crystal	case	method	remark	Al 2p3/2 core-electron binding energy (CEBE) from the adsorbate-free substrate's vacuum level on a scale anchored to one measured line [eV]
bare alpha-Al2O3 (0001)	Al atom (bonded to 3 C, and to O and Al of the surface) of intact adsorbed AlEt3, coverage 0.73 per nm²	r2SCAN ΔSCF on r2SCAN+rVV10 geometries	its lab check passed, but had no case like this; its calibration, in a metal, may not carry over; at best metastable, as a reacted form is lower	78.35